DFT results

With r²SCAN+rVV10, we obtain for a loss peak (mostly the O-H stretch of hydrogen-bonded OH bonded to Ge; the lower in wavenumber of 2 such) in the infrared difference spectrum (after less before, reacting groups only, field normal to the surface, 20 cm-1 line width) of the step Ge-O-H* + HfCl4 → Ge-O-HfCl3* + HCl (earlier: GeCl4 binds at O-H and loses Cl as HCl, then H2O replaces the grafted group's Cl with OH, releasing HCl (three times)) on (101) surface of α-cristobalite SiO2 with 4.9 Q³ silanols/nm² (lateral cell size 1.6 nm²) (remark: such values missed their lab check in r2SCAN+rVV10; the product may have lower forms) a ν̃_harm of 3361 cm⁻¹.